Calculated properties

According to r2SCAN+rVV10, a surface Si atom (bonded to 3 N, and to O of the adsorbate; 0.2 Å below the adsorbate-free surface's top heavy atom) beside reacted HCOOH (split into OH (on Si) and CHO (on N and Si)) on clean β-Si3N4(0001) surface (adsorption density 0.67 nm⁻²) (remark: the surface is metastable, as it has a lower form; other products may be lower) has a distance from Si to its nearest bonded N neighbour of 1.72 Å, a longest Si-N bond distance of 1.82 Å and a silicon–oxygen bond distance to the adsorbate of 1.60 Å.